Formula, Case, Theory, Remark, Result
gaseous Cu(O2CH), name: (formato)copper, binary-encounter-Bethe (BEB) theory on Hartree-Fock orbitals with an ωB97M-V threshold, not checked against measurements; its ionization threshold is unsure; Hartree-Fock's electronic state may differ from DFT's, maximum of the total ionization cross section σ_ion(E) for electron collisions 7.90 Å²; E(σ_max) for electron-impact ionization 110 eV
gaseous SiH2(CF3), name: dihydrido(trifluoromethyl)silicon, binary-encounter-Bethe (BEB) theory on Hartree-Fock orbitals with an ωB97M-V threshold, not checked against measurements, maximum of the total ionization cross section σ_ion(E) for electron collisions 7.68 Å²; E(σ_max) for electron-impact ionization 94 eV
gaseous Ni(CO)3(NCMe), name: (acetonitrile)tricarbonylnickel, binary-encounter-Bethe (BEB) theory on Hartree-Fock orbitals with an ωB97M-V threshold, not checked against measurements; its ionization threshold is unsure; Hartree-Fock's electronic state may differ from DFT's, maximum of the total ionization cross section σ_ion(E) for electron collisions 17.2 Å²; E(σ_max) for electron-impact ionization 100 eV
gaseous PtOBr2, name: dibromooxoplatinum, binary-encounter-Bethe (BEB) theory on Hartree-Fock orbitals with an ωB97M-V threshold, not checked against measurements; its ionization threshold is unsure; Hartree-Fock's electronic state may differ from DFT's; a ground state's spin is unsure, maximum of the total ionization cross section σ_ion(E) for electron collisions 13.1 Å²; E(σ_max) for electron-impact ionization 72 eV
gaseous MeNHNH2, name: methylhydrazine, binary-encounter-Bethe (BEB) theory on Hartree-Fock orbitals with an ωB97M-V threshold, -, maximum of the total ionization cross section σ_ion(E) for electron collisions 7.77 Å²
gaseous TiF3(NH3), name: amminetrifluorotitanium, binary-encounter-Bethe (BEB) theory on Hartree-Fock orbitals with an ωB97M-V threshold, not checked against measurements; Hartree-Fock's electronic state may differ from DFT's, maximum of the total ionization cross section σ_ion(E) for electron collisions 8.58 Å²; E(σ_max) for electron-impact ionization 110 eV
gaseous W(NH2), name: amidotungsten, binary-encounter-Bethe (BEB) theory on Hartree-Fock orbitals with an ωB97M-V threshold, not checked against measurements; Hartree-Fock's electronic state may differ from DFT's; a ground state's spin is unsure, maximum of the total ionization cross section σ_ion(E) for electron collisions 8.60 Å²; E(σ_max) for electron-impact ionization 61 eV
gaseous SiMe(OMe)2, name: dimethoxo(methyl)silicon, binary-encounter-Bethe (BEB) theory on Hartree-Fock orbitals with an ωB97M-V threshold, not checked against measurements, maximum of the total ionization cross section σ_ion(E) for electron collisions 14.2 Å²; E(σ_max) for electron-impact ionization 80 eV
gaseous SnMe2Br2, name: dibromodimethyltin, binary-encounter-Bethe (BEB) theory on Hartree-Fock orbitals with an ωB97M-V threshold, not checked against measurements, maximum of the total ionization cross section σ_ion(E) for electron collisions 17.2 Å²; E(σ_max) for electron-impact ionization 64 eV
gaseous TiOBr, name: bromooxotitanium, binary-encounter-Bethe (BEB) theory on Hartree-Fock orbitals with an ωB97M-V threshold, not checked against measurements; its ionization threshold is unsure; Hartree-Fock's electronic state may differ from DFT's, maximum of the total ionization cross section σ_ion(E) for electron collisions 9.12 Å²; E(σ_max) for electron-impact ionization 71 eV
gaseous AsH2(vinyl), name: vinylarsine, binary-encounter-Bethe (BEB) theory on Hartree-Fock orbitals with an ωB97M-V threshold, not checked against measurements, maximum of the total ionization cross section σ_ion(E) for electron collisions 9.54 Å²; E(σ_max) for electron-impact ionization 64 eV
gaseous InMe(OEt), name: ethoxo(methyl)indium, binary-encounter-Bethe (BEB) theory on Hartree-Fock orbitals with an ωB97M-V threshold, not checked against measurements, maximum of the total ionization cross section σ_ion(E) for electron collisions 14.1 Å²; E(σ_max) for electron-impact ionization 78 eV
gaseous Rh(CO)2, name: dicarbonylrhodium, binary-encounter-Bethe (BEB) theory on Hartree-Fock orbitals with an ωB97M-V threshold, not checked against measurements; its ionization threshold is unsure; Hartree-Fock's electronic state may differ from DFT's, maximum of the total ionization cross section σ_ion(E) for electron collisions 11.1 Å²; E(σ_max) for electron-impact ionization 88 eV
gaseous BH2(OH), name: hydroxyborane, binary-encounter-Bethe (BEB) theory on Hartree-Fock orbitals with an ωB97M-V threshold, not checked against measurements, maximum of the total ionization cross section σ_ion(E) for electron collisions 4.20 Å²; E(σ_max) for electron-impact ionization 83 eV
gaseous Ta(NtBu)(NMe2), name: (tert-butylimido)(dimethylamido)tantalum, binary-encounter-Bethe (BEB) theory on Hartree-Fock orbitals with an ωB97M-V threshold, not checked against measurements; Hartree-Fock's electronic state may differ from DFT's, maximum of the total ionization cross section σ_ion(E) for electron collisions 26.0 Å²; E(σ_max) for electron-impact ionization 71 eV
gaseous Ta(OEt)3, name: triethoxotantalum, binary-encounter-Bethe (BEB) theory on Hartree-Fock orbitals with an ωB97M-V threshold, not checked against measurements; Hartree-Fock's electronic state may differ from DFT's, maximum of the total ionization cross section σ_ion(E) for electron collisions 25.8 Å²; E(σ_max) for electron-impact ionization 77 eV
gaseous SiH2Br, name: bromosilyl radical, binary-encounter-Bethe (BEB) theory on Hartree-Fock orbitals with an ωB97M-V threshold, not checked against measurements, maximum of the total ionization cross section σ_ion(E) for electron collisions 8.21 Å²; E(σ_max) for electron-impact ionization 59 eV
gaseous Ta(CH2Ph)Cl4, name: (benzyl)tetrachlorotantalum, binary-encounter-Bethe (BEB) theory on Hartree-Fock orbitals with an ωB97M-V threshold, not checked against measurements; Hartree-Fock's electronic state may differ from DFT's, maximum of the total ionization cross section σ_ion(E) for electron collisions 30.0 Å²; E(σ_max) for electron-impact ionization 74 eV
gaseous AlMe2(NHMe), name: dimethyl(methylamido)aluminium, binary-encounter-Bethe (BEB) theory on Hartree-Fock orbitals with an ωB97M-V threshold, not checked against measurements, maximum of the total ionization cross section σ_ion(E) for electron collisions 14.3 Å²; E(σ_max) for electron-impact ionization 71 eV
gaseous Ir(allyl)2, name: bis(allyl)iridium, binary-encounter-Bethe (BEB) theory on Hartree-Fock orbitals with an ωB97M-V threshold, not checked against measurements; its ionization threshold is unsure; Hartree-Fock's electronic state may differ from DFT's, maximum of the total ionization cross section σ_ion(E) for electron collisions 21.0 Å²; E(σ_max) for electron-impact ionization 73 eV
gaseous C2H5, name: ethyl radical, binary-encounter-Bethe (BEB) theory on Hartree-Fock orbitals with an ωB97M-V threshold, -, maximum of the total ionization cross section σ_ion(E) for electron collisions 5.76 Å²
gaseous GeMe3Br, name: bromotrimethylgermane, binary-encounter-Bethe (BEB) theory on Hartree-Fock orbitals with an ωB97M-V threshold, not checked against measurements, maximum of the total ionization cross section σ_ion(E) for electron collisions 16.3 Å²; E(σ_max) for electron-impact ionization 67 eV
gaseous V(SH)2, name: bis(sulfanyl)vanadium, binary-encounter-Bethe (BEB) theory on Hartree-Fock orbitals with an ωB97M-V threshold, not checked against measurements; its ionization threshold is unsure; Hartree-Fock's electronic state may differ from DFT's, maximum of the total ionization cross section σ_ion(E) for electron collisions 11.9 Å²; E(σ_max) for electron-impact ionization 62 eV
gaseous AlH3(py), name: trihydrido(pyridine)aluminium, binary-encounter-Bethe (BEB) theory on Hartree-Fock orbitals with an ωB97M-V threshold, not checked against measurements, maximum of the total ionization cross section σ_ion(E) for electron collisions 15.7 Å²; E(σ_max) for electron-impact ionization 70 eV
gaseous InMe(OMe)2, name: dimethoxo(methyl)indium, binary-encounter-Bethe (BEB) theory on Hartree-Fock orbitals with an ωB97M-V threshold, not checked against measurements, maximum of the total ionization cross section σ_ion(E) for electron collisions 15.5 Å²; E(σ_max) for electron-impact ionization 84 eV
gaseous VF4, name: vanadium tetrafluoride, binary-encounter-Bethe (BEB) theory on Hartree-Fock orbitals with an ωB97M-V threshold, not checked against measurements; its ionization threshold is unsure; Hartree-Fock's electronic state may differ from DFT's; a structure keeps a stray imaginary mode, maximum of the total ionization cross section σ_ion(E) for electron collisions 6.31 Å²; E(σ_max) for electron-impact ionization 130 eV
gaseous Sr(allyl), name: (allyl)strontium, binary-encounter-Bethe (BEB) theory on Hartree-Fock orbitals with an ωB97M-V threshold, not checked against measurements, maximum of the total ionization cross section σ_ion(E) for electron collisions 13.4 Å²; E(σ_max) for electron-impact ionization 50 eV
gaseous GaCl3(PMe3), name: trichloro(trimethylphosphine)gallium, binary-encounter-Bethe (BEB) theory on Hartree-Fock orbitals with an ωB97M-V threshold, not checked against measurements, maximum of the total ionization cross section σ_ion(E) for electron collisions 23.1 Å²; E(σ_max) for electron-impact ionization 72 eV
gaseous MeCH=NH, name: ethanimine, binary-encounter-Bethe (BEB) theory on Hartree-Fock orbitals with an ωB97M-V threshold, -, maximum of the total ionization cross section σ_ion(E) for electron collisions 7.17 Å²
gaseous Al(O)H, name: hydridooxoaluminium, binary-encounter-Bethe (BEB) theory on Hartree-Fock orbitals with an ωB97M-V threshold, not checked against measurements, maximum of the total ionization cross section σ_ion(E) for electron collisions 5.50 Å²; E(σ_max) for electron-impact ionization 69 eV
gaseous SnCl3(NSi2H6), name: trichloro(disilylamido)tin, binary-encounter-Bethe (BEB) theory on Hartree-Fock orbitals with an ωB97M-V threshold, not checked against measurements, maximum of the total ionization cross section σ_ion(E) for electron collisions 21.2 Å²; E(σ_max) for electron-impact ionization 69 eV
gaseous Si(SiH3)F2, name: difluoro(silyl)silicon, binary-encounter-Bethe (BEB) theory on Hartree-Fock orbitals with an ωB97M-V threshold, not checked against measurements, maximum of the total ionization cross section σ_ion(E) for electron collisions 8.47 Å²; E(σ_max) for electron-impact ionization 78 eV